{"formula": "amorphous As41Ge27Te20S12", "xc": "r2SCAN with HSE06's shift", "remark": "a learned potential made the glass; this method failed a lab check: Tauc gap, between like materials", "calculated Tauc optical gap [eV]": 0.741}
{"formula": "La–Zr–Hf–O glass (18.2 at.% La, 11.3 at.% Zr, 6.9 at.% Hf and 63.6 at.% O)", "xc": "r2SCAN with HSE06's shift", "remark": "a learned potential made the glass", "calculated Tauc optical gap [eV]": 5.26, "index of refraction at 633 nm": 2.084}
{"formula": "Hf–Al–O–N glass (36.8 at.% Hf, 1.9 at.% Al, 30.6 at.% O and 30.6 at.% N)", "xc": "r2SCAN with HSE06's shift", "remark": "a learned potential made the glass", "calculated Tauc optical gap [eV]": 3.24, "index of refraction at 633 nm": 2.455}
{"formula": "Ca–Si–B–Al–O glass (13.8 at.% Ca, 11.3 at.% Si, 8.9 at.% B, 6.5 at.% Al and 59.5 at.% O)", "xc": "r2SCAN with HSE06's shift", "remark": "a learned potential made the glass", "calculated Tauc optical gap [eV]": 6.46, "index of refraction at 633 nm": 1.630}